Calculated properties

Crystal, Symmetry, System, Method, Result
wurtzite GaN, P63mc, "Sc on Ga's site next to interstitial H, charge +1, Cs symmetry, atom: the defect's H, with 1 N as neighbours", DFT-r2SCAN, d(H···N) to the closest acceptor that N–H points towards 2.23 Å; R(N···N) to the nearest acceptor faced by the N–H group 2.94 Å; θ(N-H...N) to the closest acceptor in front of the N-H bond 125 °
hexagonal boron nitride, -, "nitrogen-on-boron antisite defect neighboring the hydrogen interstitial, trigonal C_3v center with net charge +1, cell parameters taken from experiment", RPBE, d(H···N) from the defect H to the closest acceptor it faces 1.844 Å; N-H bond distance at the defect site 1.058 Å